Calculations on hcp Fe [P6₃/mmc] (+1.5% isotropic strain within the (112̄0) plane) with EAM (force field) yield a lowest zone-centre optic mode frequency (negative when imaginary) of 90.14 1/cm.
Calculations on CdHgZn₄S₆ [P3m1] with DFT (PBEsol) yield a lowest zone-centre optic mode frequency (negative when imaginary) of 24.34 1/cm.
With r2SCAN meta-GGA, we obtain for Pt₂CdB [P3̄m1] (remark: doubtful: it relaxed to a cell whose proportions differ from the given one's by over 8%) a lowest zone-centre optic mode frequency (negative when imaginary) of 79.14 1/cm.
With HISS, we obtain for Co₂Ge₂Si [P3̄m1] a lowest zone-centre optic mode frequency (negative when imaginary) of 152.8 1/cm.
With r2SCAN meta-GGA, we obtain for W8NbMo [P-1] a lowest zone-centre optic mode frequency (negative when imaginary) of 138.3 1/cm.
With PET-OMAD-S+D3(BJ) (machine-learned potential), we obtain for W3MoS3Se5 [P3m1] (+2% biaxial strain in the (0001) plane, other dimensions held) a lowest zone-centre optic mode frequency (negative when imaginary) of 19.97 1/cm.
With HSE06 hybrid DFT, we obtain for ordered Hg₀.₅Zn₀.₅S₀.₅Se₀.₅ [P6₃mc] a lowest zone-centre optic mode frequency (negative when imaginary) of 25.30 1/cm.
Calculations on LuMoO₄Br [P1̄] (+0.8% [001] uniaxial strain) with DFT (PBEsol) yield a lowest zone-centre optic mode frequency (negative when imaginary) of 48.08 1/cm.
Calculations on Ba₅Mg [P4/mmm] with DFT (PBEsol) yield a lowest zone-centre optic mode frequency (negative when imaginary) of 29.79 1/cm.
With DFT (PBEsol), we obtain for Mg₃Rh₃In [R3̄m] a lowest zone-centre optic mode frequency (negative when imaginary) of 75.66 1/cm, a phonon-induced electrical resistivity parallel to the basal plane at 300 K of 9.326 micro-ohm cm, a phonon resistivity ρph parallel to c at T = 300 K of 10.91 micro-ohm cm, an electron-phonon coupling constant λ of 0.150 and a mean free path le of conduction electrons at 300 K of 19.75 nm.
Calculations on LaNiAl₃ [I4̄m2] with DFT (PBEsol) yield a lowest zone-centre optic mode frequency (negative when imaginary) of 49.21 1/cm.
With DFT (PBEsol), we obtain for In₄AlGaN₆ [Pm] a lowest zone-centre optic mode frequency (negative when imaginary) of 76.62 1/cm.